| crystal | space group | system | method | remark | result |
|---|---|---|---|---|---|
| C2 Sb1 Ta1 | R3m, No. 160 | - | LDA | - | hole conductivity effective mass (directional harmonic mean) 0.570 m₀ |
| Fe1 Ni5 O6 | C2/m, No. 12 | biaxial ε_∥ = -1%, (001) plane | SevenNet-0 (machine-learned potential) | not the ground state | volume 9.5 Å³ per atom |